Compound	Symmetry	Method	max. atomic spin moment m_s [μB]
ZrVS2Se2	P-6m2	HSEsol	1.353